GGA-PBEsol gives a Hg_P center in a sheet of MgP₂SnS₆ (1 in 6) (remark: doubtful) an E_vac − EF of 5.37 eV. GGA-PBE predicts that the (101̄1) ilmenite-type LN surface [R3̄] (4.3 Å film) has a mean NN distance of 1.864 Å, a vertical distance between the film's topmost and bottommost nuclei of 3.582 Å and a minimum atomic pair distance r_min of 1.777 Å.